Computed values

## Cu$_{4}$Zr$_{2}$Te$_{5}$S in Cm
HSE06 results
computed E$_{gap}$: 0.78 eV

## PdAgB$_{2}$F$_{8}$ in P-3m1
r2SCAN results
cell parameter a: 5.145 Å
length of lattice vector c: 7.407 Å
mass per unit volume: 3.793 g/cm³
mean distance to the closest neighbouring atom: 1.582 Å

## CdHg$_{2}$ZnTe$_{4}$ in R3m
PBEsol results
formation energy from the elements: -0.13 eV/atom

## cubic Heusler Mn$_{3}$Ge
PBEsol+DMFT results
largest persistent d-electron local moment in the paramagnet: 2.469 μB
largest instantaneous d-shell magnetic moment: 2.869 μB

## Li$_{4}$OBr$_{2}$ in I4/mmm, -1% isotropic strain within the (110) plane
LDA results
electron effective mass: 0.42 m₀

## BaSrPb$_{2}$Te$_{4}$ in P2/m
SOGGA results
lowest Γ-point phonon frequency excluding acoustic modes (imaginary reported as negative): 31.14 cm⁻¹

## RuIrNi$_{2}$Al$_{4}$ in Pmm2, (001)-plane biaxial strain: +2.25%, cell clamped out of plane
TPSS results
density of states within about 0.2 eV of the Fermi energy: 0.447 states/eV per atom

## SnMoS4 in I41md
r2SCAN results
density of states within about 0.4 eV of the Fermi energy: 0.494 states/eV per atom